Computed values

Hf2SnS5Te [P3m1, No. 156] by HISS => density of electronic states g(E) within roughly 0.4 eV on either side of the Fermi level 0.082 states/eV per atom
Hf2TiNbSi8 [C222, No. 21] by PBEsol => density of electronic states g(E) within roughly 0.4 eV on either side of the Fermi level 0.264 states/eV per atom